DFT results

## Si-H oxidation of SiHF$_2$-H by CH3COOOH(aq), with 3 extra water molecules treated explicitly, 1 mol L⁻¹ etchant, oxidation via a multistep mechanism
DLPNO-CCSD(T)/CBS//B3LYP-D4 plus ωB97M-V/SMD solvation results
remark: this method missed its lab check; the change with temperature is unreliable
common logarithm of the transition-state theory (TST) rate per bond per second in 1 molar etchant at 80 °C: 0.3

## aqueous cleavage of the Si-B bond of SiH2(OH)-BH3⁻ (a cluster model of boron-doped silicon) by HF, direct reaction in 1 M etchant without forming an adduct, 3 extra explicit solvent waters
ωB97M-V/C-PCM//B3LYP-D4 results
remark: this method missed its lab check; the change with temperature is unreliable
common logarithm of the transition-state theory (TST) rate per bond per second in 1 molar etchant at 80 °C: 0.1

## aqueous cleavage of the Si-B bond of Si(OH)3-BH3⁻ (a cluster model of boron-doped silicon) by HF, direct reaction in 1 M etchant without forming an adduct, 3 extra explicit solvent waters
ωB97M-V/C-PCM//B3LYP-D4 results
remark: this method missed its lab check; the change with temperature is unreliable
common logarithm of the transition-state theory (TST) rate per bond per second in 1 molar etchant at 80 °C: 0.7

## the aqueous cleavage of the Sn-O bond of Sn(CH3)(OH)2-OSn(OH)2CH3 (a cluster model of a tin-oxo resist) by two HF, 3 further explicit waters, etchant at 1 mol/L, its parts already together, a path on which the metal first binds the new group
LC-ωPBE-D3(BJ)/SMD//B3LYP-D4 results
remark: this method missed its lab check; the change with temperature is unreliable; the metal has fewer neighbors than in many solids, so may react far more easily than its film; the metal may hold too few waters; ωB97M-V's barriers on metals are below measured ones; forms with a further bridge, which can be much lower, were left out
log10 of the Eyring rate constant per bond (s⁻¹) at 80 °C and 1 M preassociated etchant: 7.7

## the aqueous cleavage of the Y-O bond of Y(OH)2(H2O)-OY(OH)2(H2O) (a cluster model of Y2O3) by water, 3 further explicit waters, in pure water, hydrolysis
PBE0-D3(BJ)/SMD//B3LYP-D4 results
remark: this method missed its lab check; the change with temperature is unreliable; rough, as its top isn't a saddle; the metal has fewer neighbors than in many solids, so may react far more easily than its film; the metal may hold too few waters; ωB97M-V's barriers on metals are below measured ones; forms with a further bridge, which can be much lower, were left out
log10 of the Eyring rate constant per bond (s⁻¹) in pure water at 80 °C: 8.9
log10 of the Eyring rate constant per bond (s⁻¹) in pure water at 160 °C: 9.6

## the aqueous cleavage of the Si-O bond of Si(OH)3-OSi(OH)3 (a cluster model of SiO2) by HF2⁻, 2 further explicit waters, etchant at 1 mol/L, associative path
ωB97M-V/C-PCM//B3LYP-D4 results
remark: this method missed its lab check; the change with temperature is unreliable
common logarithm of the transition-state theory (TST) rate per bond per second in 1 molar etchant at 80 °C: 6.0

## breaking of the silicon–oxygen bond of Si(OH)$_3$-OSi(OH)$_3$, a cluster mimicking SiO$_2$, by the F⁻ anion with the NH$_4$⁺ cation in water, with 3 extra water molecules treated explicitly, 1 mol L⁻¹ preassembled etchant, via an associative pathway
LC-ωPBE-D3(BJ)/SMD//B3LYP-D4 results
remark: this method missed its lab check; the change with temperature is unreliable
log10 of the Eyring rate constant per bond (s⁻¹) at 80 °C and 1 M preassociated etchant: 2.9

## aqueous oxidation of the Si-H bond of Si(OSiH3)3-H (a cluster model of silicon's native oxide) by H2O2 with F⁻, nonconcerted oxidation, 3 additional explicit H₂O, 1 M preformed etchant complex
PBE0-D3(BJ)/SMD//B3LYP-D4 results
remark: this method missed its lab check; the change with temperature is unreliable
log10 of the Eyring rate constant per bond (s⁻¹) at 80 °C and 1 M preassociated etchant: -2.0